Computed values

Formula  Symmetry  System  Theory  Remark  Density of states within about 0.2 eV of the Fermi energy [states/eV per atom]
AlW<sub>4</sub>N<sub>5</sub>  I4/m, tetragonal  at 3 GPa  vdW-DF2  doubtful  0.207